Calculated properties

| crystal | space group | case | method | remark | result |
|---|---|---|---|---|---|
| (benzene)(1,3-cyclohexadiene)ruthenium adsorbed on bare Ru(0001) | - | intact molecule, surface coverage 0.99 nm^-2 | r²SCAN+rVV10 | partly dissociated, with a bond stretched by over 18% | deformation energy of the surface 0.41 eV |
| chlorinated monoclinic HfO<sub>2</sub>(-111) surface at a Cl coverage of 9.2 nm⁻² | - | reaction Hf* + 4 Cl* + 2 SMe2(g) → Hf vacancy + HfCl4(SMe2)2(g) at a top Hf atom (originally bonded to 4 O and 3 Cl), 1.31 nm² supercell | r²SCAN+rVV10 | not checked against measurements; includes the strain of a crowded layer; may include a rearrangement of the surface | overall reaction energy per atom removed -0.18 eV |
| diffusion of the pair of substitutional P and a vacancy on Al sites along the Σ3 (112)[1-10] symmetric tilt grain boundary in L12 Al3Sc | - | - | RPBE | not checked against measurements | segregation energy from the same defect in bulk Al3Sc (negative if bound) -1.29 eV |
| 2H-tungsten(IV) selenide | - | Nb<sub>W</sub>–P<sub>Se</sub>, 2H polytype, at the measured lattice, charge 0, Cs symmetry, local vibrational mode: the 3rd highest of 3, mainly a stretch of W-P | r2SCAN | - | share of the mode's kinetic energy (on the defect's P) 0.83; share of the mode's kinetic energy (on a W 2.37 Å from the defect's P) 0.09; share of the mode's kinetic energy (on a Nb 2.42 Å from the defect's P) 0.05; angle of the motion from the c axis (for the defect's P) 53 degrees |
| amorphous Si3N4 with 4.3 NH2 and 4.3 NH per nm² | - | etch step (*N)2(*NH)Si(NH2) + HF(g) + NH3(g) → (*N)2SiF(NH2)···*NH2 + NH3(g) (HF adding across the Si-N back bond (to *NH), with NH3 as the proton's relay), at the Si that starts bonded to N at 1.71, N at 1.71, N at 1.81 and N at 1.85 Å, 1.16 nm² cell | transition-state theory on r²SCAN+rVV10 | this method missed its lab check on barriers; a higher saddle may lie on the way; a lower path may exist; its edge-sharing tetrahedra may be unusually reactive; one patch of a glass that a learned potential made; one site of one small amorphous model; other bonds change too; the saddle covers only a later part of the step; the surface is metastable, as it has a lower form | log10 of the rate constant of crossing the barrier in s⁻¹ (from the adsorbed state, 25 °C) -3.5; log10 of the rate constant of crossing the barrier in s⁻¹ (from the adsorbed state, 250 °C) 3.3; log10 of the rate constant of crossing the barrier in s⁻¹ (from the adsorbed state, 600 °C) 6.9 |
| HfZrO4 | Pc | Al on Hf's site next to interstitial H, polar orthorhombic phase, Hf and Zr in alternate (001) planes, charge +1, spin 1/2, about C1 symmetry, nucleus: O with 2 Zr at 2.13 to 2.33 Å and 2 Hf at 2.17 to 2.22 Å, 2.75 Å from the atom with the most spin | DD-PBE0 on HSE06 geometries | a lower, rearranged state exists | isotropic ¹⁷O hyperfine coupling a -4.40 MHz; axial ¹⁷O hyperfine coupling b (A∥ = a + 2b) -4.02 MHz; quadrupole coupling eQVzz/h of ¹⁷O -1.49 MHz; net spin on the atom (in its Voronoi cell) 0.021 electrons |
| zinc blende AlN co-doped with 16.7% Be and 16.7% Sn on the cation sites | - | no applied stress, one SQS realization with cell contents Al<sub>32</sub>Be<sub>8</sub>Sn<sub>8</sub>N<sub>48</sub> | LDA | not checked against measurements | energy relative to the wurtzite phase 6.7 meV per formula unit |
| aqueous [Ru(C6H5N3)2(H2O)4]³⁺ | - | octahedral, doublet, ligand bound by 2 ring N, protonated at ring N ×2; ligand, in any protonation state: benzotriazole | B3LYP-D4/C-PCM with no outer waters | - | O-H bond length of the most positive H 0.973 Å; zero-point energy 849.2 kJ/mol; coordination number of Ru 6 |
| amorphous indium gallium zinc oxide with an atomic ratio of In:Ga:Zn = 1:1:4 | - | O atom (neighbours Ga at 1.82 Å (which has 4 O), Zn at 1.90 Å (3 O), Zn at 1.95 Å (4 O); 3.13 Å from the defect) at an O vacancy (charge 0; the missing O was bonded to 3 Zn; nearest metals Zn at 1.6 Å, Zn at 1.7 Å, Zn at 2.1 Å, Zn at 3.0 Å and Zn at 3.0 Å) | r2SCAN | not checked against measurements; a learned potential made the glass; with the core hole its sign may differ | initial-state O 1s binding-energy shift (relative to its element's mean in the defect-free film) -0.14 eV; initial-state O 1s binding-energy shift (relative to the same atom without the defect) 0.30 eV |
| α-cristobalite SiO<sub>2</sub>(101) surface with 4.9 single silanol groups per nm² | - | band of the bend of OH bonded to Hf and Si (one mode per cell) at the reacting site before the step O-HfCl3* + iPrOH → O-HfCl2(OiPr)* + HCl (earlier: HfCl4 binds at O-H and loses Cl as HCl), 1.6 nm² surface cell | PBEsol | not checked against measurements | infrared intensity (per cell, field normal to the surface) 82 km/mol |
| reaction Al(Cp)* → Al* + (Cp)* on Al/Cu-terminated η2-CuAl(001) (axes b < c < a) | - | - | harmonic transition-state theory on r²SCAN+rVV10//rev-vdW-DF2 | the same calculation in rev-vdW-DF2 missed its lab check on barriers; only an estimate, as no saddle converged | log10 of the forward rate constant in s⁻¹ (200 °C) 11.2; log10 of the forward rate constant in s⁻¹ (300 °C) 11.3; log10 of the forward rate constant in s⁻¹ (400 °C) 11.4; log10 of the backward rate constant in s⁻¹ (300 °C, per site at unit coverages) 8.0; log10 of the reaction probability per collision from the gas (300 °C) 0.0 |
| Al(acac)(CH<sub>3</sub>)<sub>2</sub>(ads) → Al(acac)(CH<sub>3</sub>)(ads) + CH<sub>3</sub>(ads) on Pt(111) | - | acac: acetylacetonate | optB88-vdW//rev-vdW-DF2 | the same calculation in rev-vdW-DF2 missed its lab check; a bond is so stretched that an adsorbate may be little more than its pieces | activation barrier from the adsorbed reactant 0.23 eV |